Compound	System	Functional	Remark	Result
hydroxylated (111) surface of MgO bearing 13.1 bridging OH groups per nm², following replacement of 3.3 of these groups per nm² with fluorine	0.92 nm^2 surface supercell	HSE06//r2SCAN+rVV10	-	surface-modification-induced change in vacuum level relative to the electrostatic potential at the slab center 0.89 eV
Ir(111)-(2×2) with 0.25 ML of O in fcc sites	surface O atom (bonded to Ir, and to W of the adsorbate; 0.8 Å above the adsorbate-free surface's top heavy atom) beside reacted WOCl4 (split into Cl3OW (on Ir and O) and Cl (on Ir)), adsorbate coverage of 0.98 per nm²	PBEsol ΔSCF on r2SCAN+rVV10 geometries	its lab check passed, but had no case like this; other products may be lower	binding energy of the O 1s photoemission line (zero at the Fermi level, calibrated using one measured line) 530.53 eV